First-principles data

Formula & Symmetry & Case & Theory & Remark & Surface formation energy [J/m^2] \\
\hline
Ta$_{4}$GaB & P4/mcc & (112) surface plane & r²SCAN & - & 3.01 \\
NaYI4 (110) surface & P2/c & - & r²SCAN & - & 0.14 \\
NbRuB & Pmma & (101) surface plane & r²SCAN & - & 3.19 \\
FeAl$_{3}$ & P4$_{2}$/mnm & (111) surface plane, spin polarisation off & r²SCAN & - & 1.86 \\
SrLa2O4 & Fd-3m & (311) surface & r²SCAN & perhaps lowered by a distortion & 0.91 \\
Mg$_{2}$MoO$_{4}$ & Pbca & (100) surface plane & r²SCAN+U & - & 1.43 \\
Tl2HgSiTe4 & I-42m & (310) surface & r²SCAN & - & 0.21 \\
Sc$_{3}$InO & Pm-3m & (110) surface plane & r²SCAN & - & 1.41 \\
Bi$_{3}$OSe$_{3}$ & P6$_{3}$/m & (11-22) surface plane & r²SCAN+rVV10 & - & 0.36 \\
Os3PtAl4 & P4/mmm & (103) surface & r²SCAN & - & 2.43 \\
antiperovskite Sc$_{3}$PbB & - & (100) surface plane & r²SCAN+rVV10 & - & 1.55 \\
NiB & Cmcm & (110) surface plane, spin polarisation off & r²SCAN+rVV10 & - & 2.42 \\
perovskite NdMnO$_{3}$ & - & (100) surface plane & r²SCAN & - & 1.09 \\
ZrSnF$_{6}$ & P2/c & (100) surface plane & r²SCAN & - & 0.20 \\
TlCuHfSe$_{3}$ & Cmcm & (010) surface plane & r²SCAN & may be polar & 0.45 \\
Zr3Mn2Ni4 & P-1 & (1-10) surface & r²SCAN & - & 2.04 \\